Computed values

Compound & System & Method & Remark & ΔG‡ component at 25 °C from the electronic energy in vacuum [kJ mol⁻¹] & Continuum solvation correction ΔΔG_solv to the free-energy barrier at 25 °C [kJ mol⁻¹] & Zero-point energy contribution to the Gibbs free energy of activation at 25 °C [kJ mol⁻¹] & Finite-temperature enthalpy correction to the Gibbs free energy barrier (without ZPVE) at 25 °C [kJ mol⁻¹] & Entropy correction (-TΔS) to the Gibbs activation energy at 25 °C [kJ mol⁻¹] \\
\hline
H$_3$O⁺-assisted cleavage of the Si–O bond by HF in water for the SiF$_3$-OSi(OSiH$_3$)$_3$ cluster model of SiO$_2$ & associative mechanism, 3 additional explicit waters, preformed etchant complex at 1 mol/L & ωB97M-V/SMD//B3LYP-D4 & this method missed its lab check & -26.7 & -2.2 & 14.4 & -2.6 & 64.0 \\
aqueous cleavage of the Hf-O bond of Hf(OH)3-OTi(OH)3 (a cluster model of doped or mixed HfO2) by HF2⁻ & 1 M etchant, 3 more waters treated explicitly, bond from the metal to the incoming group forms first & ωB97M-V/SMD//B3LYP-D4 & this method missed its lab check; another path, with a much lower barrier, may be taken instead; the metal has fewer neighbors than in many solids, so may react far more easily than its film; the metal may hold too few waters; ωB97M-V's barriers on metals are below measured ones; forms with a further bridge, which can be much lower, were left out & 77.6 & -3.2 & -5.5 & -1.1 & 1.4 \\
aqueous cleavage of the Sn-O bond of Sn(CH3)(OH)2-OSn(OH)2CH3 (a cluster model of a tin-oxo resist) by water & pure-water hydrolysis, 3 explicit water molecules added & ωB97M-V/SMD//B3LYP-D4 & this method missed its lab check; the metal has fewer neighbors than in many solids, so may react far more easily than its film; the metal may hold too few waters; ωB97M-V's barriers on metals are below measured ones; forms with a further bridge, which can be much lower, were left out & -56.6 & 17.6 & 9.7 & -2.6 & 51.8 \\
aqueous cleavage of the Si-H bond of Si(OSiH3)(SiH3)(OH)-H (a cluster model of silicon with oxygen) by water & neat H₂O, associative path, 3 added explicit H₂O & ωB97M-V/SMD//B3LYP-D4 & this method missed its lab check & 35.5 & 12.4 & -2.1 & -4.0 & 51.8 \\
hydrolytic Si–N scission by the acid H$_3$O⁺(aq) in a Si(NH$_2$)$_2$F-NHSiH$_3$ cluster representing silicon nitride & with 6 extra explicit water molecules and 1 M etchant, via an associative route & ωB97M-V/SMD//B3LYP-D4 & this method missed its lab check; probably overstates the barrier, as another protonated group would leave first; ωB97M-V's Si-N barriers are far below those from measured etch rates & 43.1 & -20.8 & -2.5 & -8.2 & 19.8 \\
the aqueous cleavage of the Si-O bond of Si(OSi(OH)3)2F-OSi(OH)3 (a cluster model of SiO2) by OH⁻ & 3 further explicit waters, etchant at 1 mol/L, associative path & ωB97M-V/SMD//B3LYP-D4 & this method missed its lab check & 37.4 & 17.5 & -4.1 & -3.1 & 8.8 \\
acid-promoted hydrolysis of the Si–C linkage in Si(OH)$_3$–C(SiH$_3$)$_3$ (model compound for SiC or SiCO) with aqueous H$_3$O⁺ & with 3 extra explicit water molecules and 1 M etchant, via an associative route & ωB97M-V/SMD//B3LYP-D4 & this method missed its lab check; probably too high, as the hydronium must stay beside the bond & 246.1 & -137.3 & 9.8 & -5.5 & 63.4 \\
Si-Si oxidation in the SiH(SiH$_3$)$_2$-SiH$_3$ silicon cluster model by H$_2$SO$_5$(aq) & 3 extra explicit H2O, preassociated etchant at 1 mol/L, concerted oxidation & ωB97M-V/SMD//B3LYP-D4 & this method missed its lab check; probably too high, as this functional overestimates saddles with a long O-O bond & 109.8 & -24.1 & 0.2 & 2.8 & 47.4 \\
aqueous cleavage of the B-O bond of [B(OH)3-OSiH3]⁻ (a cluster model of borosilicate glass) by water & 3 further explicit waters, in pure water, dissociative path & ωB97M-V/SMD//B3LYP-D4 & this method missed its lab check & -63.3 & 57.8 & 5.6 & -1.5 & 43.1 \\
aqueous oxidation of the Si-Si bond of SiH(OSiH3)(SiH3)-SiH3 (a cluster model of silicon's native oxide) by HO2⁻ & 3 additional explicit water molecules, 1 M etchant, stepwise oxidation & ωB97M-V/SMD//B3LYP-D4 & this method missed its lab check & -97.4 & 61.2 & 9.6 & -1.2 & 55.3 \\
H$_3$O⁺-assisted cleavage of the Si–O bond by HF in water for the Si(OH)$_3$-OSiH$_3$ cluster model of SiO$_2$ & associative mechanism, 3 additional explicit waters, preformed etchant complex at 1 mol/L & ωB97M-V/SMD//B3LYP-D4 & this method missed its lab check & 25.0 & -42.4 & 21.1 & -3.7 & 62.5 \\
Si–Si bond cleavage in the silicon cluster model Si(SiH$_3$)$_2$(OH)-SiH$_3$ by OH⁻ in the presence of N(CH$_3$)$_4$⁺ in aqueous solution & associative mechanism, 3 additional explicit waters, preformed etchant complex at 1 mol/L & ωB97M-V/SMD//B3LYP-D4 & this method missed its lab check & 61.0 & -16.1 & -0.8 & -5.5 & 11.9 \\
Si–Si bond cleavage in the silicon cluster model SiH(SiH$_3$)$_2$-SiH$_3$ by aqueous HO$_2$⁻ with the O–O bond left intact & with 3 extra explicit water molecules and 1 M etchant, via an associative route & ωB97M-V/SMD//B3LYP-D4 & this method missed its lab check & -62.7 & 89.9 & 2.9 & 0.5 & 53.1 \\
the aqueous cleavage of the Si-N bond of Si(SiH3)2(NH2)-NHSiH3 (a cluster model of silicon-rich nitride) by acid hydrolysis with H3O⁺ & 3 further explicit waters, etchant at 1 mol/L, associative path & ωB97M-V/SMD//B3LYP-D4 & this method missed its lab check; ωB97M-V's Si-N barriers are far below those from measured etch rates & 50.4 & -22.7 & -3.1 & -6.4 & 13.0 \\
the aqueous oxidation of the Si-H bond of SiH2(GeH3)-H (a cluster model of SiGe) by H2O2 & 3 further explicit waters, etchant at 1 mol/L, multistep oxidation & ωB97M-V/SMD//B3LYP-D4 & this method missed its lab check & 79.6 & 22.9 & -4.3 & 1.6 & 40.6 \\
the aqueous cleavage of the Si-O bond of Si(NHSiH3)(OSiH3)(OH)-OSiH3 (a cluster model of silicon oxynitride) by water & 3 further explicit waters, in pure water, associative path & ωB97M-V/SMD//B3LYP-D4 & this method missed its lab check & 13.3 & -3.9 & 16.6 & -7.9 & 64.5 \\
the aqueous cleavage of the Si-P bond of SiH2(OH)-PH2 (a cluster model of phosphorus-doped silicon) by water & 3 further explicit waters, in pure water, associative path & ωB97M-V/SMD//B3LYP-D4 & this method missed its lab check & 110.1 & -44.0 & -6.4 & -0.5 & 39.9 \\
aqueous-phase scission of the silicon–oxygen bond in Si(OH)$_2$F-OSi(OH)$_3$ (a molecular model for SiO$_2$) by the H$_2$PO$_4$⁻ ion & with 3 extra explicit water molecules and 1 M etchant, via an associative route & ωB97M-V/SMD//B3LYP-D4 & this method missed its lab check & 146.7 & -92.0 & -6.3 & -1.4 & 3.3 \\
H$_3$O⁺-mediated Ga–N bond hydrolysis in GaCl$_2$(H$_2$O)–NH$_2$ (GaN cluster model) in aqueous solution & hydrolysis reaction, 3 additional explicit waters, etchant concentration 1 mol/L & ωB97M-V/SMD//B3LYP-D4 & this method missed its lab check; the metal has fewer neighbors than in many solids, so may react far more easily than its film; the metal may hold too few waters; ωB97M-V's barriers on metals are below measured ones & -87.4 & 85.4 & 5.2 & -0.8 & 54.9 \\
H$_2$PO$_4$⁻-promoted hydrolytic scission of the Si–N bond of the Si3N4 model cluster Si(OH)$_3$-NH$_2$ in water & with 3 extra explicit water molecules and 1 M etchant, via an associative route & ωB97M-V/SMD//B3LYP-D4 & this method missed its lab check; ωB97M-V's Si-N barriers are far below those from measured etch rates & -4.0 & -32.9 & 7.2 & -2.6 & 55.2 \\
the aqueous cleavage of the Y-O bond of Y(OH)F(H2O)-OY(OH)2(H2O) (a cluster model of Y2O3) by F⁻ & 3 further explicit waters, etchant at 1 mol/L, a path on which the metal first binds the new group & ωB97M-V/SMD//B3LYP-D4 & this method missed its lab check; the metal has fewer neighbors than in many solids, so may react far more easily than its film; the metal may hold too few waters; ωB97M-V's barriers on metals are below measured ones; forms with a further bridge, which can be much lower, were left out & 24.2 & 18.2 & 0.0 & -3.6 & 6.6 \\
aqueous oxidation of the Si-Si bond of Si(BH3⁻)(SiH3)(OH)-SiH3 (a cluster model of silicon with boron) by HO2⁻ & 3 additional explicit water molecules, 1 M etchant, stepwise oxidation & ωB97M-V/SMD//B3LYP-D4 & this method missed its lab check; continuum solvation is poor at so high a charge & 177.0 & -176.5 & 6.0 & -0.2 & 53.5 \\
H$_3$O⁺-mediated Ga–As bond hydrolysis in Ga(OH)$_2$(H$_2$O)–AsH$_2$ (GaAs cluster model) in aqueous solution & hydrolysis reaction, 3 additional explicit waters, etchant concentration 1 mol/L & ωB97M-V/SMD//B3LYP-D4 & this method missed its lab check; the metal has fewer neighbors than in many solids, so may react far more easily than its film; the metal may hold too few waters; ωB97M-V's barriers on metals are below measured ones & 136.8 & -49.2 & -15.0 & -0.6 & 1.3 \\
Ge-Si oxidation reaction of GeH(SiH$_3$)$_2$-SiH$_3$ (a molecular model of SiGe) with aqueous peroxyacetic acid & extra explicit H2O: 3, etchant: 1 mol/L, mechanism: one-step oxidation & ωB97M-V/SMD//B3LYP-D4 & this method missed its lab check; ωB97M-V's barriers for Ge and SiGe are far above those from measured etch rates & 100.9 & -45.6 & 1.9 & -0.2 & 54.9 \\